Calculated properties

We ran BEEF-vdW on GeGaSbSe [P3m1] and found that its calculated smallest direct gap is 0.609 eV.
When SnS2 [R-3m, rhombohedral] (at 4 GPa) is calculated with r²SCAN, the calculated smallest direct gap is 1.927 eV. Experiment gives SnS2 (CdI2 type (C6), P-3m1) at ambient pressure a smallest direct gap of 2.88 eV (direct transition, optical absorption).
When Ga5Al3Se7S [P3m1, trigonal] (at 0.5 GPa) is calculated with DSH, the calculated smallest direct gap is 2.235 eV.
When rhombohedral Sb2Te3 [R-3m, rhombohedral] (+2.4% shear strain between [11-20] and [1-100]) is calculated with HSE06+D3, the calculated smallest direct gap is 0.311 eV, the strain-induced change in total energy is 1.721 meV per atom and the τ_shear is 0.714 GPa.
We ran Hartree-Fock on Cs3NbO4 [Imm2, orthorhombic] (-0.75% biaxial strain in the (001) plane) and found that its calculated smallest direct gap is 12.00 eV.
We ran HSE on BaSrMgGa2As4 [Cm, monoclinic] and found that its calculated smallest direct gap is 0.786 eV.
We ran r2SCAN+D3(BJ) on C32H26P2O4 [P-1] and found that its calculated smallest direct gap is 1.341 eV.
When Y2TaN3O [Immm, orthorhombic] (on the lattice of La2TaN3O) is calculated with HSE, the calculated smallest direct gap is 1.469 eV.
We ran r²SCAN on a sheet of Sn2GeSe6 (-1% biaxial strain in its plane) and found that its calculated smallest direct gap is 0.647 eV.
We ran HSE06+D3 on beta-tetrathiafulvalene (C6H4S4) (at 4.5 GPa) and found that its calculated smallest direct gap is 2.266 eV and its directionally averaged hole effective mass (harmonic mean) is 1.623 m_0.
We ran DD-PBE0 on TiSnO4 [I-4m2, tetragonal] and found that its calculated smallest direct gap is 4.508 eV.
We ran GGA-PBEsol on hexagonal CdS (+2% biaxial strain in the (10-10) plane, other dimensions held) and found that its calculated smallest direct gap is 0.947 eV. Experiment gives unstrained CdS (P63mc) a band gap of 2.42 eV (bulk).